DFT results

With r2SCAN meta-GGA, we obtain for an O atom (bonded to 1 Ga and 2 Zn; 2.77 Å from the defect) at an O vacancy (charge 0; the missing O was bonded to 1 In and 3 Zn; nearest metals Zn at 1.7 Å, Zn at 1.9 Å, In at 2.0 Å, Zn at 2.5 Å and Ga at 3.5 Å) in amorphous InGaZnO₄ (remark: not checked against measurements; a learned potential made the glass; it may ionize in a larger cell; with the core hole its sign may differ) an O 1s binding energy shift in the initial-state approximation, relative to the O mean in the pristine film of -0.47 eV and a ΔEB(O 1s, initial state) with respect to the same site in the defect-free cell of 0.25 eV.